According to r²SCAN+D3(BJ), YCl (yttrium monochloride) [R-3m, no. 166] has an E_f of -1.74 eV/atom.

According to PBEsol, a sheet of TaWSe4 [Cm] (2 layers) has a WF of 5.40 eV.

According to r²SCAN, the (010) surface of SnSi2N4 [P21/m] (4.6 Å film) has an average distance from each atom to its closest neighbor of 1.726 Å, a distance between the top and bottom atomic planes of the slab of 3.705 Å and a shortest nearest-neighbor distance of 1.612 Å.

According to r²SCAN, a (11-20)-oriented surface of Sn2SSe [R-3m, no. 166] (8.3 Å thick) has a computed direct gap E_g,dir of 1.009 eV.

According to HSE06@PBE, the (010) surface of Sn2STe [Cm] (4.3 Å film) has an E_vac − E_CBM of 3.50 eV.

At the LDA level, CoPI [Pca21, no. 29] (remark: doubtful: it includes the strain energy of another functional's geometry) shows an E_f of -0.19 eV/atom.

According to PBEsol, a nanosheet of HfS2 (hafnium disulfide) [P63/mmc, no. 194] (2-layer stack) has an IP of 6.75 eV.

At the PBEsol level, a (11-20)-oriented surface of NiAs-type platinum monobismuthide (4.4 Å thick) (remark: doubtful) shows an electronic DOS in a window of about ±0.2 eV centered on the Fermi energy of 0.466 states/eV per atom.

At the PBE level, a neutral Au vacancy (next to 2 Ag, 6 Au and 3 In) in Au3AgIn [P3m1] (30-atom cell, from the pure elements) shows a defect formation enthalpy ΔH_f of 0.65 eV.

At the r²SCAN level, a (100)-oriented surface of RbKS3 [Cmc21, no. 36] (11.0 Å thick) shows an E_vac − E_CBM of 3.04 eV.

At the LDA level, TiRuV2O6 [R3] shows a computed electronic band gap of 0.00 eV.

According to PBEsol, a (11-20)-oriented surface of Mg3P2 (magnesium phosphide) [P-3m1, no. 164] (6.2 Å thick) has an IP of 4.66 eV.

At the PBEsol level, a (110)-oriented surface of Co2PtCu [Pmmm, no. 47] (4.2 Å thick) shows a surface energy γ of 1.97 J/m².

At the PBEsol level, AgAl5 [C2/m, no. 12] shows a volume per atom of 16.5 Å³ per atom.

According to SevenNet-l3i5 (machine-learned potential), PtNiGeSi [P21/m, no. 11] has an E_f of -0.51 eV/atom.

At the HSE06@PBE level, a (001)-oriented surface of Si (silicon) (slab thickness 21.7 Å, H-passivated) shows an IP of 5.11 eV.

At the PBE level, the (010) surface of Nb2AsP [Imm2] (3.4 Å film) shows an IP of 4.86 eV.

At the PBE level, N substituting for O (site 3 of 3) in TiSi2O6 [C2] (1 in 24) shows a substitutional energy of 5.34 eV.

According to PET-MAD-S 1.6 (machine-learned potential), an As(Ge) center (site 3 of 3) in GeSi3 [P3, no. 143] (1/9 substitution) has a substitutional energy of 0.08 eV.

According to LDA, a V(Ti)^0 center (site 1 of 3) in ZrTi5N6 [P-3m1, no. 164] (supercell size: 48 atoms, reference: pure elements) (remark: doubtful: it includes the strain energy of another functional's geometry) has a defect formation enthalpy ΔH_f of 4.53 eV.

At the PBE+D4 level, a (11-20)-oriented surface of SrCu2Ga [R-3m, no. 166] (6.3 Å thick) (remark: doubtful: it includes the strain energy of another functional's geometry) shows a surface energy γ of 1.11 J/m².

According to HSE06+D3(BJ)-ATM, a C(N) center in AlN (aluminum nitride) (1-in-24 doping, with +2.4% equibiaxial strain parallel to (0001)) has a computed largest E_g near the Fermi energy of 3.232 eV, a computed E_LUMO − E_HOMO of 1.680 eV, a total magnetic moment per cell of 1 μB and a largest atomic spin magnetic moment of 0.381 μB. In experiments on undoped AlN (wurtzite, P63mc), the band gap is 6.02 eV (298 K).

According to PBEsol, SiGe [P63mc, no. 186] has a lattice parameter along the a axis of 3.922 Å and a unit cell dimension c of 12.86 Å.

At the PBE+D3(BJ) level, a nanosheet of BeSiCTe [R3m, no. 160] (3-layer stack) (remark: doubtful) shows a WF of 4.85 eV.

According to PBE, CrMoN2 [P63/mmc, no. 194] has an electronic DOS in a window of about ±0.4 eV centered on the Fermi energy of 0.629 states/eV per atom.

According to PBE, NaLiCo2O4 [C2/m, no. 12] has a mean interatomic distance between cobalt and its 6 nearest neighbouring atoms of 1.945 Å.

According to r²SCAN, a (110)-oriented surface of chalcopyrite copper gallium sulfide [I-42d, no. 122] (3.8 Å thick) has an IP of 5.94 eV.

At the MACE-MPA-0 (machine-learned potential) level, a neutral Mg vacancy (site 2 of 2) in Mg3ZnO4 [R-3m] (32-atom cell, from the pure elements) shows a defect formation enthalpy ΔH_f of 6.42 eV.

At the PBEsol level, a Fe(Co) center in A15 V3Co (1/8 substitution) shows a lattice parameter along the a axis of 4.588 Å, a mean dopant-site bond length (CN = 12) of 2.557 Å and a change in cell volume per atom of 0.088 %.

According to PET-OMat-S (machine-learned potential), a (110)-oriented surface of antifluorite sodium selenide (19.4 Å thick) has a surface energy γ of 0.32 J/m².

At the PBEsol level, MgCdZn2Sn2O8 [C2/m, no. 12] shows a ρ of 6.243 g/cm^3, an average distance from each atom to its closest neighbor of 2.021 Å, a lattice parameter along the a axis of 10.69 Å, a lattice parameter b of 6.213 Å, a unit cell dimension c of 6.212 Å and an angle β between the conventional lattice vectors a and c of 125.3 degrees.

At the PET-OMAD-S (machine-learned potential) level, a nanosheet of Ge2SeS shows a highest phonon frequency at q = 0 for the cell used in the calculation of 310.2 cm^-1 and a mixing energy relative to isostructural GeSe and GeS sheets of 4.288 meV atom⁻¹.